crystal	case	theory	remark	result
amorphous InGaZnO4 of low density (4.75 g/cm³)	O atom (neighbours Zn at 1.92 Å (which has 4 O), Zn at 1.94 Å (4 O), In at 2.04 Å (5 O)), defect-free, quenched sample 1, 1 eV broadening, energy scale calibrated to ZnO's measured peak	r²SCAN with a full core hole	not checked against measurements; a learned potential made the glass	peak cross-section of the O K-edge absorption (1st of 3 peaks) 0.85 Mb; peak cross-section of the O K-edge absorption (2nd of 3 peaks) 0.83 Mb; peak cross-section of the O K-edge absorption (3rd of 3 peaks) 0.50 Mb
amorphous 1:1:4 indium-gallium-zinc oxide	O atom (neighbours Zn at 2.01 Å (which has 4 O), Zn at 2.02 Å (4 O), Zn at 2.05 Å (4 O), Zn at 2.07 Å (4 O); 1.93 Å from the defect) at an O vacancy (charge +2; the missing O was bonded to 4 Zn; nearest metals Zn at 2.0 Å, Zn at 2.1 Å, Zn at 2.2 Å, Zn at 2.8 Å and Zn at 3.3 Å), broadening of 1 eV, energy axis shifted so the ZnO peak matches experiment	r²SCAN with a full core hole	not checked against measurements; a learned potential made the glass	peak cross-section of the O K-edge absorption (1st of 3 peaks) 1.24 Mb; peak cross-section of the O K-edge absorption (2nd of 3 peaks) 0.59 Mb; peak cross-section of the O K-edge absorption (3rd of 3 peaks) 0.57 Mb
amorphous 1:1:2 indium-gallium-zinc oxide	O atom (neighbours Zn at 1.95 Å (which has 5 O), Zn at 1.96 Å (4 O), Zn at 2.07 Å (4 O), In at 2.20 Å (4 O); 3.38 Å from the defect) at an O vacancy (charge 0; the missing O was bonded to 2 In and 2 Zn; nearest metals Zn at 1.7 Å, In at 1.7 Å, In at 2.3 Å, Zn at 3.0 Å and Ga at 3.5 Å), broadening of 1 eV, energy axis shifted so the ZnO peak matches experiment	r²SCAN with a full core hole	not checked against measurements; a learned potential made the glass; the structure isn't a minimum in HSE06	peak cross-section of the O K-edge absorption (1st of 3 peaks) 1.32 Mb; peak cross-section of the O K-edge absorption (2nd of 3 peaks) 0.59 Mb; peak cross-section of the O K-edge absorption (3rd of 3 peaks) 0.52 Mb
amorphous In-Zn oxide (In:Zn = 1:3)	O atom (neighbours Zn at 2.04 Å (which has 4 O), Zn at 2.04 Å (5 O), In at 2.11 Å (6 O), In at 2.21 Å (6 O)), defect-free, quenched sample 2, 1 eV broadening, energy scale calibrated to ZnO's measured peak	LAK with a full core hole on r²SCAN geometries	not checked against measurements; a learned potential made the glass	peak cross-section of the O K-edge absorption (1st of 2 peaks) 0.85 Mb; peak cross-section of the O K-edge absorption (2nd of 2 peaks) 0.94 Mb